At the HSE06 level, Sc₂O₂Se (space group No. 139) shows a calculated min. direct gap of 3.08 eV and a bandgap calculated with spin–orbit coupling (SOC) of 1.91 eV.
At the r2SCAN level, V₃Pd₇ (space group No. 12) (remark: metallic, and in good metals electrons carry most of the heat) shows a B/G of 2.25, a speed of sound (longitudinal) of 5.23 km s⁻¹, a S-wave velocity V_S of 2.76 km s⁻¹, an average sound speed v_avg of 3.09 km s⁻¹, a θ_D of 376 K and a κ_ph,min of 1.0 W/(m·K).
According to r2SCAN+rVV10, La7BiSb2N2 (space group I4/mmm) has an absorption cross section per unit volume of a small sphere in water from 400 to 700 nm of 14 μm²/μm³ and an absorption cross section per unit volume of a small sphere in water from 700 to 1350 nm of 15 μm²/μm³.
According to r2SCAN, TiSn3O8 (space group Immm) has a V_zz(Ti) of -2.68 ×10²¹ V/m², an EFG asymmetry parameter η at the Ti site of 0.59, an unsigned quadrupole coupling constant (QCC) of Ti of 16.0 MHz and a highest-frequency Ti NQR line of 3.31 MHz.
According to r2SCAN+U, CuNi₂Ge₄O₁₂ (space group No. 2) has a calculated bandgap of 0.48 eV.
According to r2SCAN, Sc₂Mg₂Ti (space group No. 139) has a ΔE_f of -0.02 eV/atom.
At the r2SCAN level, Pb(OH)Br (lead hydroxide bromide) (space group No. 62) shows an incompressibility of 30 GPa.
According to HSE06, KNaIn2Br4 (space group P2/m) has a calculated min. direct gap of 3.13 eV and a bandgap calculated with spin–orbit coupling (SOC) of 2.96 eV.